DFT results

compound; symmetry; case; functional; remark; result
diamond cubic elemental silicon; Fd-3m, no. 227; substitutional Ta (Ta_Si), charge -1, spin 1, about Td symmetry, nucleus: Si with 3 Si at 2.34 Å and 1 Ta at 2.49 Å, 2.49 Å from the atom with the most spin, mean of 4 alike; HSE; the isotropic part lacks core polarization; "isotropic ²⁹Si hyperfine coupling a 28.5 MHz; axial ²⁹Si hyperfine coupling b (A∥ = a + 2b) 0.59 MHz"
amorphous SiO2 with a surface OH density of 4.1 nm⁻²; -; band of the O-H stretch of hydrogen-bonded OH bonded to Si (one mode per cell) at the reacting site after the step O-H* + O-MoCl4* → (O)2MoCl3* + HCl (earlier: MoCl5 binds at O-H and loses Cl as HCl), supercell cross-section 1.5 nm²; rev-vdW-DF2; "not checked against measurements; one small patch, and a learned potential made the glass; the product may have lower forms"; infrared intensity (per cell, field normal to the surface) 36 km/mol
ruthenium monosilicide; Pm-3m, no. 221; (110) cleavage, both surfaces Ru–Si terminated, initial interplanar distance 2.06 Å at the cleavage plane; r²SCAN; not checked against measurements; "relaxed work of separation (both faces together, in the 1×1 cell) 3.34 J/m²; rigid work of separation (both faces together, unrelaxed) 3.68 J/m²; peak traction (in rigid separation) 31.0 GPa; opening at the peak traction 0.37 Å; rigid work of separation per broken bond 0.34 eV"
gas-phase dissociative electron attachment e⁻ + ZrCpCl2 → ZrCl2 + Cp⁻; -; -; ωB97M-V//ωB97X-D3(BJ); not checked against measurements; thermochemical threshold energy at 0 K 3.02 eV
ZnCl + H → Zn + HCl (all species adsorbed on Ni(111)); -; -; rev-vdW-DF2; this method puts whole depositions too far uphill; reaction energy (each species adsorbed separately) 1.46 eV
single-atom O adsorbate on free-standing puckered GeS monolayer; -; -; rev-vdW-DF2; "the same atoms are lower as another defect; an unsure charge correction; such values missed their lab check"; "transition level above valence band (+2/0) -0.58 eV; transition level below conduction band (+2/0) 2.23 eV; transition level relative to the vacuum level (+2/0) -5.73 eV; transition level above valence band (0/-2) 1.44 eV; transition level below conduction band (0/-2) 0.21 eV; transition level relative to the vacuum level (0/-2) -3.72 eV"
dissociation of adsorbed CH3OH into CH2OH* and H* on Si-terminated C54 TiSi2(111); -; -; optB88-vdW//rev-vdW-DF2; not checked against measurements; reaction energy (each species adsorbed separately) 0.22 eV
ZnInGaO4; R3m; Mg on In's site, ordered model, charge -1, no free-carrier scattering, averaged over directions; HSE06 (partly with r2SCAN force constants) + T-matrix and Boltzmann transport; "the same calculation in r2SCAN missed its lab check on dopants that give free carriers; the defect's scattering is probably a little low; the real, disordered material conducts heat much less well"; "lattice thermal conductivity at 300 K (1e17 defects/cm³) 25.4 W/(m K); lattice thermal conductivity at 300 K (1e18 defects/cm³) 25.4 W/(m K); lattice thermal conductivity at 300 K (1e19 defects/cm³) 25.1 W/(m K); lattice thermal conductivity at 300 K (1e20 defects/cm³) 23.3 W/(m K); lattice thermal conductivity at 300 K (1e21 defects/cm³) 16.0 W/(m K)"